[PBEsol] PbCdSe2 (space group P3m1), at 2 GPa: calculated band gap Eg = 0.5 eV
[RPBE] SnSi4C3Ge2 (space group P3m1): calculated band gap Eg = 0.0 eV